Q: What does r²SCAN+rVV10 give for orthorhombic Cs3LuAs2 [Ibam]?
A: The magnetic moment is 0.0 Bohr magnetons per atom.

Task: estimate the r2SCAN result for monoclinic WB3 [C2/m].
Answer: magnetic moment 0.0 Bohr magnetons per atom